cubic perovskite KMnF3 in Pm-3m / mBJ (remark: not the ground state) / largest atomic spin magnetic moment 4.656 Bohr magnetons [expt.: ordered moment 5 μB (perovskite, for Mn)]
ordered In0.5Ga1.5O3 in #146 / PBEsol / calculated VBM–CBM gap 2.10 eV [expt.: In0.5Ga1.5O3 (alloy): band gap 4.55 eV (PLD film)]
As4P3Br3 in Cm, sheet, 1 layer / PET-MAD-S 1.6+D3(BJ) (machine-learned potential) / E_f -0.05 eV/atom
AlGa4InAs6 in #156, neutral As-site vacancy (site 1 of 6), relative to the pure elements, supercell of 36 atoms / PBEsol / E_form 3.11 eV